DFT results

Q: What does r2SCAN + spin-orbit coupling give for CdMg2Br6 [P-31m]?
A: The energy separation of the spin-split valence bands is 0.00 meV, the VB spin-splitting coefficient α is 0.00 eV Å, the magnitude of the conduction-band spin splitting is 0.00 meV and the spin-splitting parameter α of the conduction band is 0.00 eV Å.

Q: What does DFT-r2SCAN give for IrSi3P3 [P1]?
A: The average electron effective mass is 0.44 m_e.

Q: What does DFT-r2SCAN give for InAu2Ba [R-3m]?
A: The R at λ = 450 nm is 38 %, the R at λ = 550 nm is 51 %, the R at λ = 633 nm is 62 % and the R at λ = 650 nm is 63 %.

Q: What does DFT-r2SCAN give for RhCu3Tl2F12 [C2/m]?
A: The magnitude of the Rh spin magnetic moment with spin-orbit coupling is 0.36 μ_B and the total spin magnetic moment with spin-orbit coupling is 1.89 μB per formula unit.

Q: What does r2SCAN+rVV10 give for Ac2Ni2I [P-6m2]?
A: The mean Ac Bader volume is 28.9 Å^3, the mean Ni Bader volume is 19.2 Å^3 and the mean I Bader volume is 43.8 Å^3.

Q: What does DFT-r2SCAN give for Ni2Rh2Ir [R-3m]?
A: The N_3d(EF) of Ni in states/(eV·Ni atom) is 1.30, the N_4d(EF) of Rh in states/(eV·Rh atom) is 1.04 and the N_5d(EF) of Ir in states/(eV·Ir atom) is 1.01.

Q: What does DFT-r2SCAN give for CaZrRh2 [P4/mmm]?
A: The ratio of absorption cross-section to particle volume for a small sphere suspended in water at wavelengths of 400 to 700 nm is 20 μm²/μm³ and the ratio of absorption cross-section to particle volume for a small sphere suspended in water at wavelengths of 700 to 1350 nm is 6.5 μm²/μm³.

Task: estimate the r2SCAN+U result for Ir4Cu3O12 [Im-3].
Answer: magnitude of the Cu spin magnetic moment with spin-orbit coupling 0.62 μ_B, magnitude of the O spin magnetic moment with spin-orbit coupling 0.09 μ_B and total spin magnetic moment with spin-orbit coupling 3.55 μB per formula unit